When the (11-20) surface of C2HfSi (R3m) (6.6 Å thick) is calculated with PET-OMAD-S (machine-learned potential), the surface formation energy is 1.57 J m⁻².
We ran r2SCAN+D4 on Sb6Se2Te7 (C2/m) and found that its calculated largest energy gap near the Fermi level is 0.337 eV and its calculated E_gap (HOMO-LUMO) is 0.337 eV.
When SnGeSe2 (P4/mmm) is calculated with LDA (VWN) (remark: doubtful: it includes the strain energy of another functional's geometry), the E_mix (ref. SnSe and GeSe, both Fm-3m) is 33.61 meV/atom.
We ran DFT-PBE on the (001) surface of CoNiAl2 (Cmcm) (4.1 Å film) and found that its net spin moment is 0.00 μB/atom.
We ran DFT-PBEsol on InGaAl4N6 (Cm) and found that its cell volume per atom is 11.4 A^3/atom.
We ran PBE+D3(BJ) on ordered Hf0.5Zr0.5S2 (P-3m1) and found that its cell volume per atom is 21.6 A^3/atom.
When platinum substituting for palladium in pyrite-type PdSe2 (1-in-8 replacement) is calculated with DFT-PBEsol, the substitutional energy is 0.17 eV.
We ran PBE+D3(BJ) on a 2D slab of Pt3Se4Te2 (P3m1) (1-layer) (remark: doubtful) and found that its workfunction is 4.77 eV.
We ran DFT-PBE on a 2D slab of GaS and found that its CBM depth below vacuum is 3.93 eV.
We ran DFT-PBE on the (11-20) surface of w-BN (7.7 Å thick) and found that its surface formation energy is 2.19 J m⁻².
When the (100) surface of AlLaO3 (I4/mcm) (10.8 Å thick) is calculated with PET-OMat-S (machine-learned potential), the surface formation energy is 1.15 J m⁻².
When Nb2O8TaV (P-1) is calculated with CHGNet 0.3.0 (machine-learned potential), the cell volume per atom is 12.2 A^3/atom.
When CdMg2O2STeZn (Pm) is calculated with HSE03 (remark: doubtful: it includes the strain energy of another functional's geometry), the E_mix (ref. Mg2CdZnS2O2 and Mg2CdZnTe2O2, both Pm) is 53.94 meV/atom.
We ran AM05 on lanthanum substituting for barium in cubic BaO3Sn (1-in-8 replacement) (remark: doubtful) and found that its substitutional energy is -1.07 eV.
When AgCl2Cs2F4In (I4/mmm) is calculated with DFT-PBEsol (remark: doubtful: the cell and its end members may not have kept one structure), the E_mix (ref. Cs2AgInCl6 and Cs2AgInF6, both Fm-3m) is 36.01 meV/atom.
We ran DFT-r2SCAN on zirconium substituting for hafnium (site 2 of 2) in HfN2Ta (Amm2) (with 8.33% zirconium) and found that its electronic DOS in a window of about ±0.4 eV centered on the Fermi energy is 0.315 states/eV per atom.
We ran DFT-PBEsol on a neutral Ga-on-In antisite in ScInGa2O6 (R3) (40-atom cell, from the pure elements) and found that its ΔE_f is -0.48 eV.
When ferroelectric LiNbO3 (R3c) is calculated with DFT-PBE, the bulk modulus K is 103 GPa. Experiment gives LiNbO3 (R3c) a bulk modulus of 112 GPa.
When a neutral missing gallium atom in CuAu-I-type GaSb0.5As0.5 (32-atom supercell, referenced to the pure elements) is calculated with DFT-PBE, the ΔE_f is 2.26 eV.
We ran DFT-r2SCAN on a neutral missing nickel atom (site 2 of 2) in MgNi4S8 (R-3m) (26-atom supercell, referenced to the pure elements) and found that its ΔE_f is 2.20 eV.
When the (111) surface of Cu3Au-type HfIr3 (4.5 Å thick) is calculated with DFT-PBE (remark: doubtful: it includes the strain energy of another functional's geometry), the surface formation energy is 2.31 J m⁻².
We ran DFT-PBEsol on S7TeVZr (P1) and found that its mean S–neighbor distance (3 nearest neighbors) is 2.435 Å.
We ran DFT-r2SCAN on lithium substituting for iron in a sheet of FeS (with 12.5% lithium) and found that its workfunction is 4.81 eV.
When the (10-10) surface of IrMn3 (P63/mmc) (13.3 Å thick) is calculated with DFT-PBEsol (remark: doubtful), the calculated energy band gap is 0.00 eV. Measurements on bulk IrMn3 (L12 (AuCu3 type), Pm-3m) find a band gap of 0 eV (metallic, no gap).
We ran HSEsol on a 2D slab of CdCl2 and found that its valence band maximum below the vacuum level is 8.94 eV.
We ran DFT-PBE on C3Si12Sn (P3m1) and found that its electronic DOS in a window of about ±0.4 eV centered on the Fermi energy is 0.138 states/eV per atom.
When BaMg2Pb2 (P4/nmm) is calculated with DFT-PBE, the calculated energy band gap is 0.00 eV.
We ran DFT-PBE on ClHg2P3 (C2/c) (remark: doubtful: it includes the strain energy of another functional's geometry) and found that its formation enthalpy is -0.19 eV per atom.
We ran DFT-PBE on the (11-20) surface of CTaV (P3m1) (4.5 Å thick) and found that its workfunction is 3.71 eV.
We ran PET-OMat-S (machine-learned potential) on Cl substituting for Te in zinc-blende CdTe (F-43m) (1 in 16) and found that its substitutional energy is -0.43 eV.
When AgTl3 (Fm-3m) is calculated with DFT-PBEsol, the cell volume per atom is 25.4 A^3/atom.
We ran DFT-PBE on N2OTi2 (Cmc21) and found that its formation enthalpy is -1.85 eV per atom.